Simulation summary

| formula | space group | case | functional | remark | adsorption energy of CH3 by r2SCAN [eV] |
|---|---|---|---|---|---|
| Ni8Cu3ZnGa2Ge5 | Amm2 | slab: large | DFT (r2SCAN) | +0.08 eV on another face | 0.75 |
| tetragonal Ta₂ReAu(001) slab | P4/nmm | slab: large | DFT (r2SCAN) | - | 0.83 |